{"compound": "Ti3Mo3Al2", "space_group": "R32", "system": "(10-10) surface, 4.1 Å film", "method": "r2SCAN", "work function [eV]": 3.89}
{"compound": "(001) zirconium dodecaboride surface", "space_group": "Fm-3m", "system": "3.7-Å-thick slab", "method": "MVS", "work function [eV]": 6.24}
{"compound": "(110) Zr4N surface", "space_group": "Cmce", "system": "8.4-Å-thick slab", "method": "LDA", "work function [eV]": 2.68}
{"compound": "(110) Ti2Ru3Al surface", "space_group": "P4/mmm", "system": "8.6-Å-thick slab", "method": "LDA", "work function [eV]": 4.83}
{"compound": "(010) MgAg5Ga6 surface", "space_group": "C2/m", "system": "13.2-Å-thick slab", "method": "HSE06", "work function [eV]": 4.31}
{"compound": "(10-10) Zr2V3Ru surface", "space_group": "P63/mmc", "system": "9.0-Å-thick slab", "method": "r2SCAN", "work function [eV]": 3.51}
{"compound": "(110) TaNi2Al3 surface", "space_group": "P4/mmm", "system": "6.1-Å-thick slab", "method": "vdW-DF3-opt2", "work function [eV]": 4.72}
{"compound": "TaAu5", "system": "(10-10) surface slab, approximately 13 Å in thickness, {11-20}-oriented in the parent hexagonal frame, mercury in place of the outermost gold", "method": "LDA", "work function [eV]": 4.74}
{"compound": "(110) RhPtNi2 surface", "space_group": "P4mm", "system": "3.8-Å-thick slab", "method": "vdW-DF2", "work function [eV]": 5.18}
{"compound": "CaMg2Cu2", "space_group": "C2/m", "system": "(010) surface, 8.1 Å film", "method": "r2SCAN+D3(BJ)", "work function [eV]": 3.49}
{"compound": "(001) YCu4P2 surface", "space_group": "P42/mnm", "system": "7.5-Å-thick slab", "method": "optB86b-vdW", "work function [eV]": 4.05}
{"compound": "(010) Ti3Se4 surface", "space_group": "C2/m", "system": "8.7-Å-thick slab", "method": "HSE06", "work function [eV]": 4.47}
{"compound": "(0001) rhombohedral trinickel diselenide surface", "space_group": "R32", "system": "19.0-Å-thick slab", "method": "LDA", "work function [eV]": 5.27}
{"compound": "(110) MoRh3Al2 surface", "space_group": "P4/mmm", "system": "6.1-Å-thick slab", "method": "HSE06", "work function [eV]": 4.66}
{"compound": "(10-10) PdNiSn2 surface", "space_group": "P-3m1", "system": "6.9-Å-thick slab", "method": "r2SCAN", "work function [eV]": 4.32}
{"compound": "(110) V5Mo surface", "space_group": "C2/m", "system": "11.0-Å-thick slab", "method": "optB86b-vdW", "work function [eV]": 4.08}
{"compound": "(110) BaSr2Zn surface", "space_group": "P4/mmm", "system": "5.6-Å-thick slab", "method": "SOGGA", "work function [eV]": 2.49}
{"compound": "(110) Ta2NbMo3 surface", "space_group": "P4/mmm", "system": "9.0-Å-thick slab", "method": "PBEsol", "work function [eV]": 4.61}
{"compound": "La2PdGe2", "space_group": "C2/m", "system": "(010) surface, 8.8 Å film", "method": "PBEsol", "work function [eV]": 3.31}
{"compound": "(0001) Ti2Pd2Sn surface", "space_group": "R-3m", "system": "14.2-Å-thick slab", "method": "vdW-DF", "remark": "doubtful", "work function [eV]": 3.34}
{"compound": "(010) Sr6GeN2 surface", "space_group": "C2/m", "system": "7.9-Å-thick slab", "method": "PBEsol", "work function [eV]": 2.50}
{"compound": "(110) Sc2RuNi surface", "space_group": "P4/mmm", "system": "11.2-Å-thick slab", "method": "r2SCAN", "work function [eV]": 3.94}
{"compound": "CrPd4", "system": "(001) surface slab, ~8 Å thick", "method": "TM", "remark": "not the ground state", "work function [eV]": 4.85}
{"compound": "(010) Y6AsSb5 surface", "space_group": "C2/m", "system": "6.4-Å-thick slab", "method": "r2SCAN", "work function [eV]": 4.06}
{"compound": "BaPt2In", "space_group": "P63/mmc", "system": "(10-10) surface, 12.0 Å film", "method": "HSE06", "work function [eV]": 3.38}
{"compound": "(110) YScAgCu surface", "space_group": "P4mm", "system": "4.8-Å-thick slab", "method": "vdW-DF-cx", "work function [eV]": 2.65}
{"compound": "(10-10) SrAu2AgZn2 surface", "space_group": "P-3m1", "system": "7.7-Å-thick slab", "method": "MS-B86bl", "work function [eV]": 4.17}
{"compound": "HfTiMoNi", "space_group": "P4mm", "system": "(110) surface, 11.2 Å film", "method": "HISS+SOC", "work function [eV]": 4.13}
{"compound": "Nb4GeC2Sb", "space_group": "P-6m2", "system": "(11-20) surface, 8.2 Å film", "method": "BEEF-vdW", "work function [eV]": 4.20}
{"compound": "(100) americium oxychloride surface", "space_group": "P4/nmm", "system": "7.9-Å-thick slab", "method": "PBEsol", "remark": "doubtful", "work function [eV]": 4.14}
{"compound": "(10-10) TaIrRh surface", "space_group": "P63/mmc", "system": "7.6-Å-thick slab", "method": "rMS-RPBEl", "work function [eV]": 3.73}
{"compound": "(10-10) NbMo6 surface", "space_group": "R-3", "system": "10.2-Å-thick slab", "method": "HSE06", "work function [eV]": 4.26}